Calculated properties

SrVOSe$_{2}$ (201) (No. 12) (outermost layer Se, subsurface V) was studied in r²SCAN, where its vacuum work function equals 5.81 eV.
La$_{2}$RhGa (10$\bar{1}$) (No. 11) (outermost layer 2 La, subsurface Rh) was studied in r²SCAN, where its vacuum work function equals 2.54 eV.
Sc$_{3}$MgRu$_{2}$ (100) (No. 123) (outermost layer MgRu$_{2}$, subsurface 3 Sc) was studied in r²SCAN, where its vacuum work function equals 3.86 eV.
Mo$_{3}$N$_{2}$ (10$\bar{1}$1) (No. 166) (outermost layer N, subsurface Mo) was studied in r²SCAN, where its vacuum work function equals 4.50 eV.